First-principles data

According to MS-PBEl, a neutral B-on-vanadium antisite in orthorhombic TaVB3 [Cmcm, No. 63] (50 atoms per supercell, pure elements as reference) (remark: doubtful: it includes the strain energy of another functional's geometry) has a formation energy E_f of 4.76 eV.

At the optB88-vdW level, a 2D sheet of monoclinic NbWS2Se2 [C2/m, No. 12] (1-layer) (remark: doubtful) shows a work function Φ of 5.85 eV.

According to DFT-r2SCAN, Sr substituting for K in tetragonal KIn2ClBr2 [I4/mmm, No. 139] (substitution level 1/5) has a cell parameter a of 4.616 Å, a unit-cell parameter c of 19.84 Å, a mean distance between the dopant and its 6 nearest neighbours of 2.998 Å and a volumetric strain based on volume per atom of 0.810 %.

At the DFT (LDA) level, the (10-10) hexagonal MgCdZnSe3 surface [P63mc, No. 186] (3.6 Å thick film) (remark: doubtful: it includes the strain energy of another functional's geometry) shows a surface energy σ of 0.44 J/m2.

According to OFR2, the (101) tetragonal CoNi4Si10 surface [I4/m, No. 87] (9.1 Å thick film) has a calculated bandgap energy of 0.00 eV.

According to DFT-r2SCAN, Pb substituting for Ta in Ba2LaTaO6 [C2/m] (1 in 4) has a cell parameter a of 10.61 Å, a b of 6.130 Å, a unit-cell parameter c of 6.179 Å, a mean distance between the dopant and its 6 nearest neighbours of 2.144 Å and a volumetric strain based on volume per atom of 1.458 %.

According to DFT-PBEsol, Si substituting for Ga in tetragonal Mg4Au3Ga [P4/mmm, No. 123] (substitution level 1/4) (remark: doubtful) has a ΔE_sub of 0.68 eV.

At the DFT-r2SCAN level, a neutral Pd vacancy (site 2 of 3) in orthorhombic Y4Pd3Ge [Pmm2, No. 25] (periodic cell with 32 atoms) shows a N(E) within ~0.4 eV of E_F of 0.651 states/eV per atom.

According to B1WC, trigonal Bi3Te2Se [P-3m1, No. 164] (remark: doubtful) has a calculated largest energy gap near the Fermi level of 0.214 eV and a calculated HOMO-LUMO gap of 0.214 eV.

According to DFT-HSE06, a neutral Al self-interstitial in tetragonal HfPt5Al [P4/mmm, No. 123] (28 atoms per supercell, pure elements as reference) (remark: doubtful: it includes the strain energy of another functional's geometry) has a formation energy E_f of -2.59 eV.

According to HSE12s, the (110) cubic Cs2LiFeCl6 surface [Fm-3m, No. 225] (14.1 Å thick film) (remark: not the ground state) has a calculated bandgap energy of 3.25 eV.

At the HSE12 level, a neutral W vacancy in orthorhombic WCrB [Pnma, No. 62] (periodic cell with 24 atoms) shows a N(E) within ~0.4 eV of E_F of 0.326 states/eV per atom.

At the BLYP level, a neutral K vacancy in rhombohedral Cs2K2HgAs2 [R-3m, No. 166] (periodic cell with 28 atoms) (remark: doubtful) shows a total spin magnetic moment of the cell of 0.248 Bohr magnetons and a largest on-site spin moment of 0.051 Bohr magnetons.

According to DFT-r2SCAN, the (10-10) trigonal Pb2SnS2Te surface [P-3m1, No. 164] (3.7 Å thick film) (remark: doubtful: the cell's symmetry or starting geometry may have kept it from a lower structure) has a surface energy σ of 0.45 J/m2.

At the DFT-PBEsol level, rhombohedral Ir3Pt [R-3m, No. 166] shows a N(E) within ~0.2 eV of E_F of 1.081 states/eV per atom and a mean Fermi velocity ⟨v_F⟩ of 5.281 10⁵ m/s.

At the BLYP level, a neutral In vacancy in Zr2PtPdCu2In2 [P-4m2] (32-atom cell, from the pure elements) (remark: doubtful: it includes the strain energy of another functional's geometry) shows a formation energy E_f of 0.32 eV.